First-principles data

At the r2SCAN+D3(BJ) level, SnPt₃S₃Se₅ (Pm, No. 6) shows a formation energy of -0.5 eV/atom.
According to AM05, CrPd2 (Fmmm) has an electronic density of states near the Fermi level (within about 0.4 eV) of 0.890 states/eV per atom and a maximum site-projected spin moment of 2.307 Bohr magnetons.